According to GGA-PBEsol, the (0001) facet of C40 chromium disilicide (8.4 Å thick film) has a work function φ of 4.3 eV. In experiments on CrSi2 (P6222), the work function is 3.9 eV (approximate mid-value of reported values).

At the r²SCAN level, a neutral S interstitial in Cd4Mg2S5Te (P3m1) (48-atom cell, from the pure elements) (remark: doubtful: it includes the strain energy of another functional's geometry) shows a formation energy of 1.3 eV.

According to LAK, Remeika phase La₃Co₄Sn₁₃ (remark: doubtful) has a DOS near E_F (about ±0.4 eV) of 0.337 states/eV per atom.

According to PET-OMat-S (machine-learned potential), a neutral P monovacancy in marcasite-type iron diphosphide (24-atom host supercell, P-rich regime) has a formation energy of 3.3 eV.

At the PET-MAD-S 1.6+D3(BJ) (machine-learned potential) level, a substitutional Ag impurity at the Au site (2-fold site) in Au₂P₃ (No. 12) (1 in every 12 substituted) shows a substitutional energy of 0.3 eV.

According to EAM (force field), Ta₃Fe (No. 225) has a B_0 of 173 GPa.

At the LDA level, TaWS₃Se (No. 156) shows a DOS near E_F (about ±0.4 eV) of 0.357 states/eV per atom.

According to LDA, a (100) film of WMoSi4 (about 8 Å thick ({001} on the underlying tetragonal axes), with Al for the outermost Si) has a DOS near E_F (about ±0.2 eV) of 0.774 states/eV per atom.

At the PET-OMat-S (machine-learned potential) level, a neutral Ge monovacancy in SrCaGe (No. 62) (24-site supercell, all Δμ = 0 relative to the elemental phases) shows a formation energy of 2.6 eV.

At the GGA-PBE level, a substitutional Mn impurity at the Ru site in RuCuAl₄ (No. 129) (1 in every 4 substituted) (remark: doubtful) shows a total spin magnetic moment of the cell of 2.743 μ_B.

At the SCAN level, the (110) facet of galena (lead sulfide) (No. 225) (8.5 Å thick film) shows an ionisation energy of 4.9 eV. In the lab, PbS (Fm-3m) shows an ionisation energy of 5 eV (photoemission threshold).

At the MACE-MPA-0 (machine-learned potential) level, ordered Si₀.₅Ge₀.₅O₂ (No. 173) (remark: doubtful: the cell and its end members may not have kept one structure) shows an alloy formation enthalpy from the P6322 parent compounds SiO₂ and GeO₂ of 9.175 meV per atom.